r²SCAN run on MgIrZnSi (P-6m2) finished: computed band gap = 0.0 eV
r²SCAN run on Y5Ir4Pd (P4/mmm) finished: mean net atomic charge of Y from Bader analysis = 1.68 e, mean net atomic charge of Ir from Bader analysis = -1.76 e, mean net atomic charge of Pd from Bader analysis = -1.39 e